First-principles data

1. formation of MoH(CH<sub>2</sub>CHCHCH<sub>2</sub>)<sub>2</sub>(CH<sub>3</sub>) from Mo(CH<sub>2</sub>CHCHCH<sub>2</sub>)<sub>2</sub> and CH<sub>4</sub> by gas-phase oxidative addition: ωB97X-D3(BJ) Mo partial charge in the first reactant (Hirshfeld scheme) 0.45 e, C–H bond length (reacting bond, second reactant) 1.10 Å, Mayer's bond order for the reacting carbon-hydrogen bond in the second-listed reactant 1.00, q<sub>Hirshfeld</sub>(C) in reactant 2 -0.17 e